Calculated properties

Calculations on HfZn5 (space group Cmmm, #65) with r²SCAN+SOC yield a ΔHf of -0.13 eV/atom. With LDA, we obtain for Sc2Y3AlN6 (space group Cmmm, #65) (remark: doubtful: the gap is so narrow that the bands may be crossed or inverted) a calculated smallest direct gap of 0.333 eV. Calculations on ordered HgS0.75Se0.25 (space group Pmm2, #25) with r2SCAN yield a ΔHf of -0.23 eV/atom. Calculations on HfSnS4 (space group Cmmm, #65) with WC yield a near-Fermi-level density of states (DOS, window half-width ≈ 0.2 eV) of 0.086 states/eV per atom. Calculations on Mo2Ge (space group P-31m, #162) with PBEsol (remark: doubtful: it relaxed to a cell whose proportions differ from the given one's by over 8%) yield a ΔHf of 0.39 eV/atom. Measurements on ZrO2 (monoclinic, P21/c) at ambient pressure find a highest zone-centre phonon of 757 cm⁻¹ (highest Raman-active mode, Raman spectroscopy). With PBEsol, we obtain for monoclinic zirconia (space group P21/c, #14) (at 5 gigapascals) (remark: without LO-TO splitting) a top zone-centre optical mode of 743 cm⁻¹. Calculations on InGa3PBi3 (space group Amm2, #38) with PET-MAD-S 1.6 (machine-learned potential) yield a V/N of 30.6 Å3/atom. With PBEsol, we obtain for ordered Al0.6Ga0.4Sb0.4As0.6 (space group Cm, #8) (remark: doubtful) a mean clamped-ion dielectric constant of 12.34 and a direction-averaged n(0) of 3.512. Calculations on Zn6SeSTe4 (space group I222) (-1.6% biaxial strain in the (010) plane) with PET-OMat-S+D3(BJ) (machine-learned potential) yield a lowest zone-centre optic mode frequency (negative when imaginary) of 51.11 cm⁻¹. With N12, we obtain for ordered Al0.25In0.75N (space group P-43m, #215) (remark: doubtful: the k-mesh, or the interpolation on it, may be too coarse) an ε(0) of 13.4. With PBEsol, we obtain for ScHfN2 (space group P63/mmc, #194) a lowest zone-centre optic mode frequency (negative when imaginary) of 79.65 cm⁻¹, a phonon contribution to the basal-plane electrical resistivity at room temperature of 20.84 μΩ cm, a c-axis resistivity due to electron-phonon scattering at room temperature of 10.63 μΩ cm, an electron-phonon coupling strength λ of 0.386 and an electron MFP at room temperature of 8.554 nm. With HSE12s, we obtain for TiNiCuAl (space group F-43m, #216) (under biaxial strain of +1% in the (001) plane) a V/N of 13.0 Å3/atom.